Calculated properties

| Formula | Case | Method | Bader atomic charge Q(Sb) of the reacting atom in the transition-state structure [e] | Bader atomic charge Q(In) of the reacting atom in the transition-state structure [e] | Bader atomic charge Q(Ga) of the reacting atom in the transition-state structure [e] | Bader atomic charge Q(Cl) of the reacting atom in the transition-state structure [e] |
|---|---|---|---|---|---|---|
| adsorbate-free InSb(110) | reaction GaCl3(g) → GaCl2* + Cl* (dissociative adsorption; GaCl2 goes to the Sb atom and Cl to the In atom) at two bonded surface atoms (bare In and bare Sb), 1.80 nm² surface cell | r²SCAN+rVV10 | -0.43 | 0.77 | 1.11 | -0.66 |